Task: estimate the r2SCAN result for rhombohedral cadmium metastannate.
Answer: elastic constant (C11) 275 GPa, elastic constant (C12) 145 GPa, elastic constant (C13) 98.7 GPa, elastic constant (C33) 185 GPa, elastic constant (C44) 34.9 GPa and elastic constant (C14) 9.6 GPa

Q: What does r2SCAN give for InSb3P6O24 in Pc?
A: The electron density of states mass is 0.73 m_e, the effective density of conduction states at 300 K is 1.6e+19 per cm³, the distance to the next conduction band is 0.36 eV, the hole mass is 12 m_e, the hole density of states mass is 11 m_e and the effective density of valence states at 300 K is 8.9e+20 per cm³.

Q: What does HSE06 give for TlCd2MnBr8 in P-1?
A: The theoretical band gap is 0.81 eV.

Task: estimate the r2SCAN result for thenardite (Na2SO4) in Fddd.
Answer: mean Bader charge (Na) 0.90 e, mean Bader charge (S) 4.07 e and mean Bader charge (O) -1.47 e

Q: What does r2SCAN give for CoMn3Ti4 in P4/mmm?
A: The mean interband ε2 from 800 to 2500 nm is 36.

Q: What does r2SCAN give for W2YGdSi2C in Cm?
A: The resistivity times mean free path along worst axis is 42.4 ×10⁻¹⁶ Ω m².

Q: What does r2SCAN give for Ir3Fe5 in Cmmm?
A: The resistivity times mean free path along worst axis is 18.2 ×10⁻¹⁶ Ω m² and the spin polarisation of current is 74 %.

Task: estimate the r2SCAN result for TiCaSrO4 in I4mm.
Answer: volume 13.0 Å³ per atom

Task: estimate the r²SCAN+rVV10 result for Li2CeI8 in C2/m.
Answer: energy above hull 92 meV/atom, cohesive energy 2.76 eV/atom, density 3.95 g/cm³ and formation energy with spin-orbit coupling -1.004 eV/atom

Q: What does r2SCAN give for Zr4Sr3BaO12 in Pm?
A: The nearest neighbours (Zr–O) is 2.08 Å, the nearest neighbours (Sr–O) is 2.54 Å and the nearest neighbours (Ba–O) is 2.68 Å.

Q: What does r2SCAN give for PdScLa in P4/nmm?
A: The shear modulus is 15.0 GPa, the Young's modulus is 41.8 GPa, the Poisson ratio is 0.40, the density is 6.37 g/cm³, the hydrostatic bulk modulus is 66.4 GPa and the universal anisotropy index is 0.68.

Task: estimate the r2SCAN result for ZrAg2Se2S in C2/m (remark: elastically unstable).
Answer: density 5.85 g/cm³

Q: What does r2SCAN give for Cu2Pt9Co in P4/mmm?
A: The energy of formation is -0.14 eV per atom.

Task: estimate the r2SCAN result for CuAgF4 in I4/mcm.
Answer: distance to the next valence band 0.00 eV

Q: What does r²SCAN+rVV10 give for PdNbTe5 in Pnma?
A: The states at the Fermi level per eV per atom of its element (Pd 4d) is 0.13, the states at the Fermi level per eV per atom of its element (Nb 4d) is 0.28, the states at the Fermi level per eV per atom of its element (Te 5s) is 0.010 and the states at the Fermi level per eV per atom of its element (Te 5p) is 0.28.

Q: What does HSE06 give for Ag2BaGeSe2S2 in C2?
A: The theoretical band gap is 1.30 eV.